First-principles data

PET-OMat-S (machine-learned potential) gives ordered Ta₀.₂₅Nb₀.₇₅N (Pmm2) (+3% biaxial strain in the (001) plane) an E(ε) − E(0) of 42.19 meV per atom and an avg. in-plane stress (+ = tension) of 19.21 GPa.
DFT-PBEsol predicts that rock-salt ZnO (Fm-3m) (+2% uniaxial strain along [110]) has an E(ε) − E(0) of 2.150 meV per atom and a σ (uniaxial, tension positive) of 3.599 GPa.
SevenNet-0 (machine-learned potential) predicts that In₂Al₂NAs₃ (Pm) (+2.4% uniaxial strain along [100]) has an E(ε) − E(0) of 1.350 meV per atom and a σ (uniaxial, tension positive) of 0.864 GPa.
MEAM (force field) predicts that FeCoNi2 (Pmm2) (-2% biaxial strain in the (001) plane) has an E(ε) − E(0) of 8.575 meV per atom and an avg. in-plane stress (+ = tension) of -6.276 GPa.
GFN1-xTB (tight binding) predicts that ordered InP₀.₈Sb₀.₂ (R3m) (-3% biaxial strain in the (0001) plane, other dimensions held) has an E(ε) − E(0) of 23.88 meV per atom and an avg. in-plane stress (+ = tension) of -4.891 GPa.
DFT-r2SCAN gives Ba₂TiSnO₆ (P4/mmm) (-2.4% uniaxial strain along [001]) an E(ε) − E(0) of 6.772 meV per atom and a σ (uniaxial, tension positive) of -6.630 GPa.
CHGNet 0.3.0 (machine-learned potential) predicts that a two-dimensional crystal of ordered Hf₀.₅Ti₀.₅Se₂ (+0.75% biaxial strain in its plane) has an E(ε) − E(0) of 0.389 meV per atom and a mean normal membrane stress (tension positive) of 0.217 N/m.
PBE+D3(BJ) gives In3GaSe4 (Cm) (+1.2% uniaxial strain along [010]) an E(ε) − E(0) of 0.723 meV per atom and a σ (uniaxial, tension positive) of 0.681 GPa.